DFT results

| formula | symmetry | case | theory | remark | result |
|---|---|---|---|---|---|
| adsorbed CH3F on the Mo–Si-terminated t-MoSi2(110) surface (t = tetragonal) | - | - | r²SCAN+rVV10//rev-vdW-DF2 | the same calculation in rev-vdW-DF2 missed its lab check on binding energies | ΔG of adsorption at 200 °C and a pressure of 10 Pa, harmonic adsorbate model 0.56 eV; ΔG of adsorption at 300 °C and a pressure of 10 Pa, harmonic adsorbate model 0.76 eV; ΔG of adsorption at 400 °C and a pressure of 10 Pa, harmonic adsorbate model 0.97 eV |
| HCOOH* on Ir(211) | - | - | RPBE//rev-vdW-DF2 | the same calculation in rev-vdW-DF2 missed its lab check on binding energies | ΔG of adsorption at 200 °C and a pressure of 10 Pa, harmonic adsorbate model 0.74 eV; ΔG of adsorption at 300 °C and a pressure of 10 Pa, harmonic adsorbate model 0.99 eV; ΔG of adsorption at 400 °C and a pressure of 10 Pa, harmonic adsorbate model 1.23 eV |
| the (30-35)[1-210] symmetric tilt grain boundary in hcp Ru | - | - | PBEsol | not checked against measurements | W_sep (work of separation) 5.49 J/m2 |
| the gas-phase reaction ZnMe(iBu) → ZnHMe + Me2C=CH2 | - | - | transition-state theory on ωB97M(2)//PBE0-D3(BJ) | not checked against measurements | log10 k∞ (s⁻¹) at 200 °C -7.1; log10 k∞ (s⁻¹) at 300 °C -3.5; log10 k∞ (s⁻¹) at 400 °C -1.0 |
| Zr(NMe2)4 adsorbed on bare InP(110) | - | coverage 0.68 per nm², intact | r²SCAN+rVV10 | - | surface preparation energy (distortion to the adsorption geometry) 0.39 eV; adsorbate preparation energy 1.14 eV; interaction energy of the strained adsorbate and surface in the distortion/interaction analysis -3.77 eV; nonlocal correlation contribution to the adsorption energy (dispersion) -0.82 eV |
| clean Si(111)-2×2 with adatoms | - | band of the umbrella of SnH3 bonded to Si (one mode per cell) at the reacting site after the step SnH4(g) → SnH3* + H* (at an adatom and the nearest rest atom (bare Si and bare Si)), 1.5 nm² cell | rev-vdW-DF2 | not checked against measurements; the product may have lower forms | IR band intensity per simulation cell (electric field along the surface normal) 95 km/mol |
| amorphous InGaZnO4 of low density (4.75 g/cm³) | - | Zn atom (neighbours O at 1.86, 1.87 and 1.94 Å; nearest metal Zn at 3.07 Å; 2.03 Å from the defect) at an O vacancy (charge +2; the missing O was bonded to 1 In and 3 Zn; nearest metals In at 2.0 Å, Zn at 2.0 Å, Zn at 2.3 Å, Zn at 3.1 Å and Zn at 3.2 Å) | HSE06 on r²SCAN geometries | such values missed their lab check; a learned potential made the glass | zinc-67 quadrupolar coupling C_Q 57.6 MHz; quadrupole asymmetry parameter η 0.34 |
| HfO2/SiO2 gate stack on Si(110) | - | Si atom (bonded to 3 Si at 2.33 to 2.36 Å; 0.0 Å from the defect's centre; 0.4 Å into the Si from the Si/SiO2 interface at the channel's upper face) at a Si dangling bond (backed by three Si, a centre of the Pb family) (charge -1; 0.4 Å into the Si from the Si/SiO2 interface at the channel's upper face) in a stack | r²SCAN ΔSCF on HSE06 geometries | atoms' shifts narrowly missed their lab check; one small model of the interface; the frozen core made Si's shifts 12% too large in test molecules | Si 2p binding energy shift with respect to the average in the interior of defect-free silicon -1.44 eV |
| O vacancy with 2 added F atoms near the amorphous Al2O3/amorphous InGaZnO4 interface | - | 1.2 Å into the amorphous Al2O3 from interface 1 | r2SCAN | one site in one model; includes a wider rearrangement of the stack; not checked against measurements | total binding energy with respect to 2 isolated F atoms (positive = stable), with the charge state held at 0 9.68 eV |
| amorphous indium gallium zinc oxide with an atomic ratio of In:Ga:Zn = 1:1:2 | - | Zn atom (bonded to 4 O; 3.92 Å from the defect) at an O vacancy (charge 0; the missing O was bonded to 2 In and 2 Zn; nearest metals Zn at 1.7 Å, In at 1.8 Å, In at 2.5 Å, Zn at 2.6 Å and Zn at 3.5 Å) | HSE06 on r²SCAN geometries | such values missed their lab check; a learned potential made the glass | zinc-67 quadrupolar coupling C_Q 20.5 MHz |
| monoclinic HfO2 | P2_1/c | (F_i–H_i) defect complex, charge 0 | r2SCAN | such values missed their lab check, which had only other elements; the frozen core may make Hf's shifts 10 to 20% too large | Hf 4f binding energy shift relative to defect-free bulk in the initial-state approximation (single atom 1.9 Å from the defect centre) 0.17 eV; Hf 4f binding energy shift relative to defect-free bulk in the initial-state approximation (single atom 2.0 Å from the defect centre) 0.35 eV; Hf 4f binding energy shift relative to defect-free bulk in the initial-state approximation (single atom 2.4 Å from the defect centre) 0.24 eV; Hf 4f binding energy shift relative to defect-free bulk in the initial-state approximation (single atom 3.7 Å from the defect centre) 0.27 eV; Hf 4f binding energy shift relative to defect-free bulk in the initial-state approximation (single atom 4.0 Å from the defect centre) 0.01 eV |
| *CH3NCH → *CH3N + *CH on the Al-terminated (110) facet of Al3Ta | - | - | harmonic transition-state theory on RPBE//rev-vdW-DF2 | - | log10 k_fwd (s⁻¹) at 200 °C 0.3; log10 k_fwd (s⁻¹) at 300 °C 2.5; log10 k_fwd (s⁻¹) at 400 °C 4.0; common logarithm of the rate constant of the back reaction in s⁻¹ per site, at 300 °C and unit coverages 0.7 |